r2SCAN predicts that NaW₃C₂N₂ (P3̄m1, trigonal) (remark: the magnetic order is undecided) has a maximum local magnetic moment of 0.21 Bohr magnetons, a μ_0M of 0.00 T, an absolute spin polarisation at the Fermi level of 0.00 % and an E(lowest non-FM order) − E(FM) of -3 meV per magnetic atom.